First-principles data

Cl at the (11-22)[1-100] symmetric tilt grain boundary of hcp Ru, one impurity atom per 0.95 nm² by RPBE (remark: the same calculation in r2SCAN missed its lab check) => segregation energy from a substitutional site in bulk Ru (negative if bound) (most stable site) -0.81 eV